{"formula": "amorphous In-Ga oxide (In:Ga = 1:2)", "case": "In atom (bonded to 5 O; to 6 O without the defect; 2.43 Å from the defect) at an O vacancy (charge 0; the missing O was bonded to 2 In and 1 Ga; nearest metals Ga at 1.6 Å, In at 1.9 Å, In at 2.4 Å, Ga at 3.0 Å and Ga at 3.4 Å)", "xc": "LAK on r2SCAN geometries", "remark": "such values missed their lab check, which had only other elements; a learned potential made the glass", "¹¹⁵In NQCC (C_Q) [MHz]": -127}
{"formula": "*BH3 → *BH2 + *H on (CH3)3CN*-precovered Mo(110), 1.7 (CH3)3CN* nm⁻²", "case": "simulation cell of 1.75 nm² in the surface plane", "xc": "r2SCAN+rVV10//rev-vdW-DF2", "remark": "the same calculation in rev-vdW-DF2 missed its lab check on clean surfaces' barriers; the clean surface's cell may differ in width", "ΔEa,app (covered − clean), with gas-phase reference states [eV]": -0.12}
{"formula": "Ti on a Sc site at the Σ3 (112)[1-10] symmetric tilt grain boundary of L1_2-ordered Al3Sc", "case": "solute coverage of one atom per 1.64 nm²", "xc": "DFT (r2SCAN)", "remark": "not checked against measurements", "solute segregation energy to the energetically preferred site from a substitutional site in bulk Al3Sc (negative if bound) [eV]": -0.45}
{"formula": "dimer-reconstructed Si(100)-(2×1) surface with each dimer atom capped by one Cl", "case": "etch step (*Si)SiCl3 + Cl(g) → *Si• + SiCl4(g) (Cl• breaking the last Si-Si back bond; once the site has reacted with 2 Cl2; Ge in place of one of the site's Si neighbours), lateral cell area of 1.18 nm²", "xc": "transition-state theory on r2SCAN+rVV10", "remark": "this method missed its lab check on barriers; a lower path may exist; includes the strain of a crowded layer; semilocal DFT tends to lower or remove radicals' barriers; without the halogen atom's spin-orbit coupling", "log10 of the rate per vacant site in s⁻¹ for barrier crossing from the gas phase, 1 Torr and 25 °C": 2.8, "log10 of the rate per vacant site in s⁻¹ for barrier crossing from the gas phase, 1 Torr and 250 °C": 3.5, "log10 of the rate per vacant site in s⁻¹ for barrier crossing from the gas phase, 1 Torr and 600 °C": 3.9}